Calculated properties

orthorhombic Cu2In (No. 63), pressure: 4 GPa / DFT-HSE06 / atomic volume: 14.7 Å³ per atom
tetragonal Al4As2PSb (No. 82) / DFT-HSE06 / ρ_calc: 3.590 g/cm³ / average nearest-neighbor distance ⟨d_NN⟩: 2.449 Å / a-axis lattice constant: 5.751 Å / lattice parameter c: 11.48 Å / ⟨d_NN⟩ (Al site, 4-fold coordination): 2.491 Å